DFT results

Q: What does r²SCAN+rVV10 give for an unsupported 8-cation-layer (101) slab cleaved from ferroelectric o-HfO2 (Pca21) (polar axis: c, biaxial strain: -3%, adsorbates per 34 Å² cell: 1 OH⁻ (positive face) + 1 H⁺ (negative face)) (remark: not checked against measurements)?
A: The average bond distance in metal layer 1 counting from the positively polarised surface is 2.054 Å, the average bond distance in metal layer 2 counting from the positively polarised surface is 2.138 Å, the average bond distance in metal layer 3 counting from the positively polarised surface is 2.119 Å, the average bond distance in metal layer 4 counting from the positively polarised surface is 2.109 Å, the average bond distance in metal layer 5 counting from the positively polarised surface is 2.108 Å and the average bond distance in metal layer 6 counting from the positively polarised surface is 2.109 Å.

Task: estimate the r²SCAN+rVV10 result for a slab model of the tetragonal Hf0.5Zr0.5O2 (100) surface (P42/nmc, free-standing, 7 cation layers) (Miller indices referred to a 3.6 × 3.6 × 5.2 Å cell, alternating Hf and Zr planes, clean surface) (remark: not checked against measurements; the film left that phase as it relaxed, and what it became depends on the search).
Answer: average bond distance in metal layer 1 counting inward from the surface (mean of top and bottom) 2.111 Å, average bond distance in metal layer 2 counting inward from the surface (mean of top and bottom) 2.149 Å, average bond distance in metal layer 3 counting inward from the surface (mean of top and bottom) 2.110 Å and average bond distance in metal layer 4 counting inward from the surface (mean of top and bottom) 2.172 Å

Q: What does r²SCAN+rVV10 give for an unsupported 8-cation-layer (101) slab cleaved from ferroelectric o-ZrO2 (Pca21) (polar axis: c, biaxial strain: +3%, adsorbates per 39 Å² cell: 1 OH⁻ (positive face) + 1 H⁺ (negative face)) (remark: not checked against measurements)?
A: The average bond distance in metal layer 1 counting from the positively polarised surface is 2.106 Å, the average bond distance in metal layer 2 counting from the positively polarised surface is 2.134 Å, the average bond distance in metal layer 3 counting from the positively polarised surface is 2.160 Å, the average bond distance in metal layer 4 counting from the positively polarised surface is 2.160 Å, the average bond distance in metal layer 5 counting from the positively polarised surface is 2.162 Å and the average bond distance in metal layer 6 counting from the positively polarised surface is 2.157 Å.